{"compound": "LaZrNO₂", "space_group": "I2₁2₁2₁, no. 24", "method": "r2SCAN+D3(BJ)", "highest zone-centre vibration of the computed cell [cm⁻¹]": 823.1}
{"compound": "Ag₃In₂I₅", "space_group": "C2/m, no. 12", "method": "GGA-PBEsol", "remark": "doubtful", "mean electron effective mass [electron masses]": 0.34}
{"compound": "AgPdP", "space_group": "F4̄3m, no. 216", "method": "HSE", "formation energy [eV per atom]": -0.06}
{"compound": "BaNi₂Sn₂O₇", "space_group": "I4/mmm, no. 139", "method": "HSE", "remark": "not the ground state; without LO-TO splitting", "highest zone-center phonon frequency [cm⁻¹]": 742}
{"compound": "LaCoNiAs₂", "space_group": "I4̄m2, no. 119", "system": "[001] axis strained by -3%, remaining dimensions unchanged", "method": "GGA-PBEsol", "remark": "without LO-TO splitting", "highest zone-center phonon frequency [cm⁻¹]": 264}
{"compound": "Cs₂Cd₂SSe₂", "space_group": "C2/m, no. 12", "system": "-1% (100) biaxial strain", "method": "evGW@r2SCAN", "calculated band gap [eV]": 3.03}
{"compound": "Rh₃Ag₂Sb", "space_group": "P3̄m1, no. 164", "system": "ε_biax = +2.4% in the (0001) plane, all other strains zero", "method": "PET-OMAD-S (machine-learned potential)", "energy relative to the unstrained cell [meV/atom]": 21.20, "mean in-plane stress, positive in tension [GPa]": 8.601}
{"compound": "Pb₅C₂Ge₂Sn", "space_group": "R3m, no. 160", "method": "optB88-vdW", "volume [Å³ per atom]": 27.9}
{"compound": "WAu₃", "space_group": "P6₃/mmc, no. 194", "method": "HSE", "calculated band gap [eV]": 0.00}
{"compound": "CsScMnCl6", "space_group": "P312", "method": "revPBE0", "calculated band gap [eV]": 5.52}
{"compound": "InAsO₄", "space_group": "I4₁/amd, no. 141", "method": "r²SCAN", "bulk modulus [GPa]": 153}
{"compound": "ordered Cs₂Sr₂As₀.₅P₀.₅Bi", "space_group": "I4mm, no. 107", "method": "MACE-MPA-0 (machine-learned potential)", "volume [Å³ per atom]": 44.7}
{"compound": "ordered Cs₀.₅K₀.₅TaO₃", "space_group": "Fm3̄m, no. 225", "method": "BLYP", "calculated band gap [eV]": 1.99}
{"compound": "ordered In₀.₅Ga₀.₅BN₂", "space_group": "I4̄2m, no. 121", "system": "under uniaxial strain of +0.8% in the [001] direction", "method": "GGA-PBEsol", "volume [Å³ per atom]": 9.1}
{"compound": "MoZnSb", "space_group": "I4mm", "method": "TM", "formation energy [eV per atom]": 0.03}
{"compound": "Ba₂AgSbO₆", "space_group": "I4/m, no. 87", "method": "GGA-PBEsol", "elastic constant C33 [GPa]": 120.8, "elastic constant C44 [GPa]": 21.53, "Poisson's ratio (Hill average)": 0.344, "longitudinal speed of sound in a polycrystal [km/s]": 4.842, "transverse speed of sound in a polycrystal [km/s]": 2.361, "elastic Debye temperature [K]": 324.6}